Calculated properties

## tetragonal Sr2Ag4SnGe3 (space group P-4m2), neutral Ag vacancy (site 2 of 3), 30-atom cell
r2SCAN results
density of states within about 0.4 eV of the Fermi energy: 0.449 states/eV per atom

## tetragonal LaY2In3 (space group P4/mmm)
HSE06 results
density of states within about 0.4 eV of the Fermi energy: 0.443 states/eV per atom

## hexagonal SrNi3Al2 (space group P6/mmm), In substitutional on Al, 1 in 12
vdW-DF-cx results
density of states within about 0.4 eV of the Fermi energy: 0.465 states/eV per atom

## monoclinic Ge7C (space group Pm), Ga substitutional on Ge (site 3 of 7), 1 in 28
HSE12s results
density of states within about 0.4 eV of the Fermi energy: 0.092 states/eV per atom

## cubic MgRuCoSi (space group F-43m), neutral Co on the Ru site, 32-atom cell
HSE06 results
density of states within about 0.4 eV of the Fermi energy: 0.223 states/eV per atom

## rhombohedral ZrWTi3C5 (space group R3m)
HSE06 results
density of states within about 0.4 eV of the Fermi energy: 0.184 states/eV per atom

## monoclinic Ca3Mg2Ga (space group C2/m), Cd substitutional on Ga, 1 in 6
HSE06 results
density of states within about 0.4 eV of the Fermi energy: 0.583 states/eV per atom

## Ta2BSe2, isolated sheet
TASK results
density of states within about 0.4 eV of the Fermi energy: 0.277 states/eV per atom

## trigonal Ta2Nb3VC3 (space group P3m1)
M06-SX results
density of states within about 0.4 eV of the Fermi energy: 0.221 states/eV per atom

## Nb3CN2 (space group R32), neutral N-on-C antisite, 48-atom cell
r2SCAN results
density of states within about 0.4 eV of the Fermi energy: 0.340 states/eV per atom

## tetragonal Mg3WPt12 (space group P4/mmm)
PBEsol results
density of states within about 0.4 eV of the Fermi energy: 0.684 states/eV per atom

## tetragonal BaAu2GaGe (space group I-4m2)
PBEsol+D3 results
density of states within about 0.4 eV of the Fermi energy: 0.476 states/eV per atom